Simulation summary

ScHfN [P-6m2, #187] by r²SCAN -> a 3.162 Å, c-axis lattice parameter 10.69 Å, crystallographic density D<sub>x</sub> 8.519 g/cm^3, mean distance to the closest neighbouring atom 2.369 Å, shortest N–neighbor distance in the first coordination shell 2.192 Å, longest N–neighbour distance in the first coordination sphere 2.281 Å